Calculated properties

## RbAg2AsS4 in I-42m
r2SCAN+rVV10 results
As–S nearest-neighbor distance: 2.18 Å
Ag–S nearest-neighbor distance: 2.60 Å
Rb–S nearest-neighbor distance: 3.23 Å

## RuCeAsO in P4/nmm, No. 129
r2SCAN meta-GGA results
imaginary part of the interband dielectric function at 0.5 eV: 19
imaginary part of the interband dielectric function at 0.75 eV: 15
imaginary part of the interband dielectric function at 1 eV: 15
imaginary part of the interband dielectric function at 1.25 eV: 11
imaginary part of the interband dielectric function at 1.5 eV: 15
imaginary part of the interband dielectric function at 2 eV: 15